Calculated properties

## Ti2NbSn (space group #131)
PBEsol results
density of states within about 0.4 eV of the Fermi level: 1.387 states/eV per atom

## Fe3Co2Pt7Ni2 (space group #123), Al substituting for Pt (next to 8 Co and 4 Pt), 14.3% Al-doped
HSE06 results
density of states within about 0.4 eV of the Fermi level: 0.361 states/eV per atom
spin polarisation near the Fermi level: -39.75 %
net spin moment of the cell: 18.37 μB
largest spin moment on one atom: 3.562 μB